First-principles data

At the DFT (LDA) level, the (110) surface of Nb4W3Mo4 (C2/m) (13.3 Å film) shows a work function of 4.17 eV.